DFT results

r2SCAN+rVV10 predicts that a single Cr adatom at a B step (with a triangular microfacet) of Ag(111) (remark: this method missed its lab check on barriers) has an Ea for hopping on the upper terrace of 0.037 eV, an edge-diffusion activation barrier at the lower step edge (hop mechanism) of 0.251 eV, a barrier for adatom descent by rolling over the step edge, from the upper-edge site of 0.417 eV, an Ehrlich–Schwoebel barrier for hopping (step-descent saddle energy minus terrace saddle energy) of 0.399 eV, an energy barrier for an adatom at the upper step edge to descend by exchange with a step-edge atom of 0.157 eV and an Ehrlich–Schwoebel barrier for exchange (step-descent saddle energy minus terrace saddle energy) of 0.139 eV.

DFT-PBEsol gives an isolated Au adatom at the B-type step (triangular microfacet) on Al(111) (remark: the same calculation in r2SCAN+rVV10 missed its lab check on barriers) an Ea for hopping on the upper terrace of 0.070 eV, an edge-diffusion activation barrier at the lower step edge (hop mechanism) of 0.590 eV, a barrier for adatom descent by rolling over the step edge, from the upper-edge site of 0.314 eV, an Ehrlich–Schwoebel barrier for hopping (step-descent saddle energy minus terrace saddle energy) of 0.213 eV, an energy barrier for an adatom at the upper step edge to descend by exchange with a step-edge atom of 0.041 eV and an Ehrlich–Schwoebel barrier for exchange (step-descent saddle energy minus terrace saddle energy) of -0.060 eV.

r2SCAN+rVV10 gives a single Mo adatom at a B step (with a triangular microfacet) of fcc Co(111) (remark: this method missed its lab check on barriers; the adatom is metastable, as it's lower once it enters or rearranges the surface; functionals disagree on its spin) an Ea for hopping on the upper terrace of 0.221 eV, an edge-diffusion activation barrier at the lower step edge (hop mechanism) of 0.124 eV, a barrier for adatom descent by rolling over the step edge, from the upper-edge site of 0.621 eV, an Ehrlich–Schwoebel barrier for hopping (step-descent saddle energy minus terrace saddle energy) of 0.613 eV, an energy barrier for an adatom at the upper step edge to descend by exchange with a step-edge atom of 0.131 eV and an Ehrlich–Schwoebel barrier for exchange (step-descent saddle energy minus terrace saddle energy) of 0.123 eV.

DFT-PBEsol predicts that a single Au atom adsorbed at an A-type, square-microfaceted step of Os(0001) (remark: the same calculation in r2SCAN+rVV10 missed its lab check on barriers) has an Ea for hopping on the upper terrace of 0.146 eV, an edge-diffusion activation barrier at the lower step edge (hop mechanism) of 0.561 eV, a barrier for adatom descent by rolling over the step edge, from the upper-edge site of 0.141 eV and an Ehrlich–Schwoebel barrier for hopping (step-descent saddle energy minus terrace saddle energy) of -0.223 eV.

RPBE predicts that a single Ir adatom at a B step (with a triangular microfacet) of Au(111) (remark: the same calculation in r2SCAN+rVV10 missed its lab check on barriers; the adatom is metastable, as it's lower once it enters or rearranges the surface; functionals disagree on its spin) has an Ea for hopping on the upper terrace of 0.205 eV.

RPBE gives a single Rh adatom at an A-type step on Rh(111) with Al in every other edge site (remark: the same calculation in r2SCAN+rVV10 missed its lab check on barriers; relaxed in another spin state, of nearly the same energy; the added element's arrangement is assumed) an Ea for hopping on the upper terrace of 0.148 eV, a barrier for adatom descent by rolling over the step edge, from the upper-edge site of 0.691 eV, an Ehrlich–Schwoebel barrier for hopping (step-descent saddle energy minus terrace saddle energy) of 0.200 eV and an Ehrlich–Schwoebel barrier for exchange (step-descent saddle energy minus terrace saddle energy) of -0.146 eV.

r2SCAN+rVV10 gives Al/Pt(100), single adatom at a close-packed step (remark: this method missed its lab check on barriers; the program warned about an electronic state) an Ea for hopping on the upper terrace of 1.313 eV, an edge-diffusion activation barrier at the lower step edge (hop mechanism) of 0.793 eV, a barrier for adatom descent by rolling over the step edge, from the upper-edge site of 1.306 eV, an Ehrlich–Schwoebel barrier for hopping (step-descent saddle energy minus terrace saddle energy) of 0.198 eV, an energy barrier for an adatom at the upper step edge to descend by exchange with a step-edge atom of 0.587 eV and an Ehrlich–Schwoebel barrier for exchange (step-descent saddle energy minus terrace saddle energy) of -0.521 eV.

r2SCAN+rVV10 gives a single Fe atom adsorbed at an A-type, square-microfaceted step of Ir(111) (remark: this method missed its lab check on barriers) an Ea for hopping on the upper terrace of 0.252 eV, an edge-diffusion activation barrier at the lower step edge (hop mechanism) of 0.781 eV, a barrier for adatom descent by rolling over the step edge, from the upper-edge site of 0.459 eV, an Ehrlich–Schwoebel barrier for hopping (step-descent saddle energy minus terrace saddle energy) of 0.253 eV, an energy barrier for an adatom at the upper step edge to descend by exchange with a step-edge atom of 0.857 eV and an Ehrlich–Schwoebel barrier for exchange (step-descent saddle energy minus terrace saddle energy) of 0.651 eV.

DFT-PBEsol gives an isolated Al adatom at the B-type step (triangular microfacet) on Ru(0001) (remark: the same calculation in r2SCAN+rVV10 missed its lab check on barriers) an Ea for hopping on the upper terrace of 0.200 eV, an edge-diffusion activation barrier at the lower step edge (hop mechanism) of 0.319 eV, a barrier for adatom descent by rolling over the step edge, from the upper-edge site of 0.646 eV, an Ehrlich–Schwoebel barrier for hopping (step-descent saddle energy minus terrace saddle energy) of 0.584 eV, an energy barrier for an adatom at the upper step edge to descend by exchange with a step-edge atom of 0.718 eV and an Ehrlich–Schwoebel barrier for exchange (step-descent saddle energy minus terrace saddle energy) of 0.656 eV.

r2SCAN+rVV10 predicts that Al/Ni(100), single adatom at a close-packed step (remark: this method missed its lab check on barriers) has an Ea for hopping on the upper terrace of 0.699 eV, an edge-diffusion activation barrier at the lower step edge (hop mechanism) of 0.484 eV, a barrier for adatom descent by rolling over the step edge, from the upper-edge site of 0.993 eV, an Ehrlich–Schwoebel barrier for hopping (step-descent saddle energy minus terrace saddle energy) of 0.536 eV, an energy barrier for an adatom at the upper step edge to descend by exchange with a step-edge atom of 0.797 eV and an Ehrlich–Schwoebel barrier for exchange (step-descent saddle energy minus terrace saddle energy) of 0.340 eV.

r2SCAN+rVV10 predicts that Mn/V(110), single adatom at a close-packed step (remark: this method missed its lab check on barriers; the program warned about an electronic state; functionals disagree on its spin) has an Ea for hopping on the upper terrace of 0.135 eV, a barrier for adatom descent by rolling over the step edge, from the upper-edge site of 1.005 eV and an energy barrier for an adatom at the upper step edge to descend by exchange with a step-edge atom of 0.454 eV.

DFT-PBEsol gives a single Bi adatom at a close-packed step of Ta(110) (remark: the same calculation in r2SCAN+rVV10 missed its lab check on barriers) an Ea for hopping on the upper terrace of 0.311 eV, an edge-diffusion activation barrier at the lower step edge (hop mechanism) of 0.500 eV, a barrier for adatom descent by rolling over the step edge, from the upper-edge site of 0.889 eV, an Ehrlich–Schwoebel barrier for hopping (step-descent saddle energy minus terrace saddle energy) of 0.651 eV, an energy barrier for an adatom at the upper step edge to descend by exchange with a step-edge atom of 0.973 eV and an Ehrlich–Schwoebel barrier for exchange (step-descent saddle energy minus terrace saddle energy) of 0.734 eV.